Calculated properties

Q: What does PBEsol on HSE06 geometries give for a Si vacancy (charge 0; 2.0 Å into the Si0.75Ge0.25 from the interface; nearest its centre are Si at 0.8 Å, Si at 2.2 Å and Si at 2.3 Å) in a stack of SiO2/strained-Si0.75Ge0.25(001) (in-plane lattice constant of Si) (remark: atoms' shifts narrowly missed their lab check; one small model of the interface; the alloy is an ordered stand-in; atoms move off their sites)?
A: The defect-induced ΔEB(Si 2p) (initial state, one atom 3.9 Å from the defect center, higher of 2 distinct values there) is -0.06 eV, the initial-state Ge 2p BE with the defect minus that without it, for one atom 4.0 Å from the defect center is -0.11 eV, the defect-induced initial-state Si 2p binding-energy shift for one atom 4.0 Å from the defect center (lower-valued of 2 site types at that distance) is 0.05 eV, the defect-induced ΔEB(Si 2p) (initial state, one atom 4.0 Å from the defect center, higher of 2 distinct values there) is 0.15 eV and the initial-state Si 2p BE with the defect minus that without it, for one atom 4.3 Å from the defect center is 0.05 eV.